First-principles data

formula & space group & method & me* [m_e] \\
\hline
RaSrPb₂O₆ & Pmc2₁, #26 & r2SCAN & 0.60 \\
Zr₂FeNiSb₂ & I4̄2d, #122 & r2SCAN & 0.97 \\
Rb₂Zn₃GeP₄ & C222, #21 & r2SCAN & 0.28 \\
C15H22O & P21 & r²SCAN+rVV10 & 26.00 \\
Pb₂MnTeO₆ & Fm3̄m, #225 & r²SCAN+U & 0.49 \\
K₂NaV₃F₁₂ & R3̄, #148 & r²SCAN+U & 42.00 \\
ZnGaF5 & Immm & r2SCAN & 0.46 \\
CaV(AsO₄)₂ & C2/m, #12 & r²SCAN+U & 7.10 \\